DFT results

When the (010) surface of BaCuBiSe3 (P21/m) (6.2 Å film) is calculated with r²SCAN, the theoretical energy band gap is 1.00 eV.

When a slab model of the (100) surface of Na₃CrO₄ (about 10 Å thick (on the ordered crystal's own axes), with Se for the outermost O) is calculated with HSE06, the maximum spin magnetic moment on a single atom is 0.945 Bohr magnetons.

We ran r²SCAN on the neutral point defect Vac_Zr in Zr₆Ti₁₂O (R-3m, #166) (38-atom cell) and found that its electronic DOS in a window of about ±0.4 eV centered on the Fermi energy is 1.097 states/eV per atom.

When Pd₇Cu₄In (P-1, #2) is calculated with HSE06, the electronic DOS in a window of about ±0.4 eV centered on the Fermi energy is 0.273 states/eV per atom.